First-principles data

Compound, Space group, Theory, Elastic constant C44 [GPa], Poisson's ratio (Hill average), Longitudinal speed of sound in a polycrystal [km/s], Transverse speed of sound in a polycrystal [km/s], Elastic Debye temperature [K]
tetragonal Pt5CdSb, P4/mmm, PET-OMat-S (machine-learned potential), 58.26, 0.362, 3.838, 1.784, 228.6